DFT results

AgScCs2F6(110) (Fm-3m), film thickness 12.6 Å; HSE06; ionization energy: 7.52 eV
Nb2TaKRb2O9 (P3m1); r2SCAN; maximum phonon frequency at Γ (simulation cell): 875.2 cm-1; mixing enthalpy with respect to P3m1 Rb2KNb3O9 and P3m1 Rb2KTa3O9: 2.629 meV per atom
LaLuW3O12 (Cc); PET-OMAD-S (machine-learned potential); G_VRH: 24.02 GPa; E_VRH: 61.79 GPa; maximum phonon frequency at Γ (simulation cell): 941.2 cm-1; mixing enthalpy with respect to C2/c La2W3O12 and C2/c Lu2W3O12: 8.242 meV per atom; Poisson's ratio ν_H in the Hill approximation: 0.286; isotropic aggregate V_P: 3.347 km/s
AsSeCl, neutral Cl vacancy in a sheet, 36-atom cell; PBEsol; net spin magnetic moment per cell: 1 μB; largest atomic spin magnetic moment: 0.083 μB
Au2AgCsSe2 (C2/m), neutral V_Cs center, 36-atom host supercell, chemical potentials taken from the elemental phases; PET-MAD-S 1.6 (machine-learned potential); defect formation enthalpy ΔH_f: 3.15 eV
Pd4Pt3Hf(010) (Immm), film thickness 4.0 Å; rev-vdW-DF2 (remark: doubtful: it includes the strain energy of another functional's geometry); E_surf: 2.15 J m-2
6R-tantalum diselenide, Ba_Ta center (site 2 of 2), substitution level 1/8; HSE06+D3(BJ); electronic density of states near the Fermi level (within about 0.4 eV): 0.329 states/eV per atom
Al9Ni2 (P21/c), neutral Al_Ni center, 44-site supercell, μ_Al at the Al-rich limit; SG4 (remark: doubtful: it includes the strain energy of another functional's geometry); defect formation enthalpy ΔH_f: 1.30 eV
Pt2NiCoZr4 (Pm); MACE-MPA-0 (machine-learned potential); G_VRH: 39.61 GPa; E_VRH: 108.7 GPa; maximum phonon frequency at Γ (simulation cell): 189.6 cm-1; mixing enthalpy with respect to Pmc21 Zr2CoPt and Pmc21 Zr2NiPt: -2.972 meV per atom; Poisson's ratio ν_H in the Hill approximation: 0.372; isotropic aggregate V_P: 4.407 km/s
SnCuAg2Se4(100) (I-4), film thickness 11.7 Å; GAM (remark: doubtful: it includes the strain energy of another functional's geometry); E_surf: 0.37 J m-2
NiAs-type IrSn (P63/mmc), Bi substituting for Ir, 16.7% Bi; r2SCAN+D3(BJ); electronic density of states near the Fermi level (within about 0.4 eV): 0.457 states/eV per atom
TaIr2Cu (I4/mmm), (100) surface, 4.0 Å film; rev-vdW-DF2 (remark: doubtful: it includes the strain energy of another functional's geometry); E_surf: 3.03 J m-2
PdCoPt6Fe8 (P-1); r2SCAN; average volume per atom: 13.6 Å³/atom
InSc2S (R-3m), Br_S center, substitution level 1/7; HSEsol; electronic density of states near the Fermi level (within about 0.4 eV): 0.377 states/eV per atom
GaCrAg2F8 (Cmmm); r2SCAN+rVV10 (remark: doubtful); hole eff. mass (directional harmonic avg.): 3.587 m₀
TaNbCN (P63mc), neutral C vacancy, 32-atom cell; optB88-vdW; electronic density of states near the Fermi level (within about 0.4 eV): 0.328 states/eV per atom
Zn2Ir2B(100) (P4/mbm), film thickness 5.7 Å; PBEsol; electronic density of states near the Fermi level (within about 0.2 eV): 0.515 states/eV per atom
PdBaO3(10-10) (P63mc), film thickness 14.7 Å; HISS (remark: doubtful: it includes the strain energy of another functional's geometry); E_surf: 0.52 J m-2
Sn2Zn2Ag4S2Te5I (P1), dopant pair: middle; HSE06 (remark: doubtful: it includes the strain energy of another functional's geometry); E_int of the pair (< 0 for attraction): -0.438 eV
IrBa2O4 (I4/mmm), In_Ir center, substitution level 1/5; PBEsol; electronic density of states near the Fermi level (within about 0.4 eV): 0.406 states/eV per atom
Rb2H2Te (C2/c); r2SCAN; calculated minimum direct band gap: 3.640 eV
WSTe, isolated sheet; HLE16; ionization energy: 6.14 eV
MgB2GeO6 (R-3); PBEsol; ΔH_f: -2.35 eV/atom
In2Ga5As6Sb (Imm2), neutral As vacancy (site 6 of 6), 28-atom cell; SOGGA (remark: doubtful); net spin magnetic moment per cell: 0.419 μB; largest atomic spin magnetic moment: 0.039 μB
Sc2C (P-3m1), Ag substituting for Sc, 1 in 18; PBEsol; substitution energy: 1.65 eV
cesium nickel bromide (CsNiBr3) (P63/mmc), neutral H_i center, supercell of 30 atoms; r2SCAN; maximum host-atom displacement: 0.467 Å
TiIrCoGe (I-4m2), neutral Ti-on-Ge antisite, 32-atom cell, from the pure elements; PET-OMat-S (machine-learned potential); defect formation enthalpy ΔH_f: -0.17 eV
Pt4Ti3Si4 (C2/m), Sn_Si center (next to 6 Pt and 3 Ti), substitution level 1/12; HSE06; substitution energy: 1.79 eV
Ag2ClBr (Fmm2), (010) surface, 11.8 Å film; MACE-MPA-0 (machine-learned potential); E_surf: 0.07 J m-2
SnAg2BeTe3S (P1); PET-OMat-S (machine-learned potential); average volume per atom: 28.4 Å³/atom
PtZrSe4 (C2/m), isolated sheet, 1 layer thick; rev-vdW-DF2; electron affinity: 4.81 eV
Pd3TiZr2GeSi2 (Imm2); HSE06 (remark: doubtful: it includes the strain energy of another functional's geometry); mixing enthalpy with respect to Imm2 Ti3Pd3GeSi2 and Imm2 Zr3Pd3GeSi2: 9.585 meV per atom